Simulation summary

We ran SevenNet-l3i5 (machine-learned potential) on the (110) facet of Al2CuRu [P4/mmm] (8.6 Å film) and found that its surface energy is 1.6 J/m2. When NiPtMo [Imm2] is calculated with r2SCAN meta-GGA, the density of states within about 0.4 eV of the Fermi level is 0.646 states/eV per atom. When neutral magnesium on the silicon site (Mg_Si) in Al2MgSiO6 [P-3m1] (40-atom cell) is calculated with PBE+D3(BJ), the mean outward shift of the defect site's first shell of neighbours is 0.154 Å and the largest shift of a host atom is 0.172 Å. We ran PW91 on La substituting for Ca (8-fold site) in Ca2SrMgSi2 [P21/c] (1 in 8) (remark: doubtful) and found that its net spin moment of the cell is 0.262 μB and its largest spin moment on one atom is 0.042 μB. We ran PBE+D3 on the (010) facet of Ga5P4As [Cm] (7.8 Å film) (remark: doubtful: it includes the strain energy of another functional's geometry) and found that its surface energy is 0.9 J/m2. When a sheet of WSSe [P-3m1] (1 layer) is calculated with vdW-DF-cx (remark: doubtful), the electron affinity is 3.4 eV. We ran rev-vdW-DF2 on neutral molybdenum on the tellurium site (Mo_Te) in MoSTe [P-3m1] (under +3% of biaxial strain in the (0001) plane (on the ordered crystal's own axes), 24-atom cell, from the pure elements) and found that its formation energy is 4.2 eV. When the (010) facet of GaInN2 [Pmc21] (11.7 Å film) is calculated with PW91 (remark: doubtful: it includes the strain energy of another functional's geometry), the surface energy is 1.5 J/m2. When neutral molybdenum on the niobium site (Mo_Nb) (site 2 of 2) in MoNbN2 [P3m1] (32-atom cell) is calculated with DFT (PBE), the mean outward shift of the defect site's first shell of neighbours is -0.015 Å and the largest shift of a host atom is 0.071 Å. We ran DFT-LDA on the (0001) facet of hcp cadmium (7.9 Å film) and found that its calculated band gap is 0.0 eV. Experimentally, bulk Cd (P63/mmc) has a band gap of 0 eV (a metal, no gap). We ran DFT (PBEsol) on the (100) facet of Ni2CoSi6 [I4/mmm] (3.8 Å film) and found that its density of states within about 0.2 eV of the Fermi level is 0.397 states/eV per atom. We ran PBE+D3(BJ) on a sheet of SnVSe4 [P2/m] (2 layers) and found that its cleavage energy is 0.5 J/m2. We ran DFT (PBE) on the (110) facet of VTa2C3 [I4/mmm] (6.5 Å film) (remark: doubtful: it includes the strain energy of another functional's geometry) and found that its surface energy is 1.4 J/m2. We ran LAK on the (110) facet of B3 aluminum antimonide (8.7 Å film) and found that its calculated band gap is 1.3 eV. When bulk AlSb (F-43m) is measured, the band gap is 1.6 eV (300 K). When the (10-10) surface of HfSiO4 [P63mc] (5.1 Å film) is calculated with DFT (PBEsol), the surface energy is 0.4 J/m2. When the (11-20) facet of TiSiC2 [P63mc] (8.1 Å film) is calculated with DFT (PBEsol), the mean distance to the nearest neighbour is 1.883 Å, the distance between the film's outermost nuclei is 6.699 Å and the shortest distance between two atoms is 1.800 Å. We ran HSEsol on Si substituting for B in a sheet of BN (6.25% Si) (remark: doubtful) and found that its ionization potential is 5.2 eV. We ran RPBE on the (11-20) facet of CdPbTe2 [R-3m] (6.7 Å film) and found that its ionization potential is 4.4 eV. We ran DFT (PBEsol) on AlGaSc2O6 [R3] and found that its calculated band gap is 4.8 eV. We ran PBE+D4 on a neutral rubidium vacancy (V_Rb) in Rb3As5O9 [P31m] (34-atom cell) and found that its net spin moment of the cell is 1 μB and its largest spin moment on one atom is 0.120 μB. We ran DFT (PBE) on the (100) facet of Ga3In2As5 [Imm2] (4.2 Å film) and found that its surface energy is 0.4 J/m2. When a neutral H interstitial in A15 Nb3Ge [Pm-3n] (32-atom cell) is calculated with DFT (PBEsol) (remark: doubtful), the density of states within about 0.4 eV of the Fermi level is 0.916 states/eV per atom. We ran DFT (PBEsol) on a substitutional indium impurity at the niobium site (In_Nb) in NbHfO4 [P-4m2] (1 in 4) and found that its density of states within about 0.4 eV of the Fermi level is 0.228 states/eV per atom. When a sheet of berndtite (tin disulfide) [P-3m1] (3 layers) is calculated with PBE+D3, the hole mass (harmonic mean over directions) is 1.713 m_e. We ran PW91 on Ti2IrPtSi4 [Pm] and found that its density of states within about 0.4 eV of the Fermi level is 0.482 states/eV per atom. When the (100) facet of ZrO2 (zirconia) [P42/nmc] (9.1 Å film) is calculated with DFT (PBEsol), the ionization potential is 5.1 eV. We ran DFT (PBEsol) on a substitutional aluminum impurity at the silicon site (Al_Si) (next to 1 Ge and 3 Si) in GeSi7 [P-43m] (1 in 28) and found that its substitution energy is 0.7 eV. We ran PET-OMAD-S (machine-learned potential) on the (10-10) surface of V2AlC MAX phase [P63/mmc] (12.5 Å film) and found that its surface energy is 3.2 J/m2. We ran HSE06@PBE on a sheet of Al4InGaTe2Se4 and found that its calculated band gap is 2.4 eV. We ran r2SCAN meta-GGA on Pb2TeSe [Cm] and found that its mean distance from Te to its 3 nearest neighbours is 3.135 Å. When the (11-20) facet of ReMgN2 [P63/mmc] (7.2 Å film) is calculated with r2SCAN meta-GGA, the density of states within about 0.2 eV of the Fermi level is 0.509 states/eV per atom. We ran DFT-LDA on a (100) film of SrSi (strontium monosilicide) (about 9 Å thick, with Ca for the outermost Sr) and found that its density of states within about 0.2 eV of the Fermi level is 0.757 states/eV per atom.